{"formula": "Ni₂Ag₃", "sg": "R3̄m, no. 166", "case": "fixed Pt₂Ag₃ cell", "xc": "EAM (force field)", "remark": "without LO-TO splitting", "highest optical phonon frequency at Γ [cm⁻¹]": 182}